formula & system & functional & remark & lowest segregation energy E$_{seg}$,min with respect to the most stable solute site in bulk Rh (negative if bound) [eV] \\
\hline
P-decorated Σ11 (113)[1$\bar{1}$0] STGB of FCC Rh & solute coverage of 1.19 nm⁻² & GGA-PBEsol & the same calculation in r2SCAN missed its lab check & -0.61 \\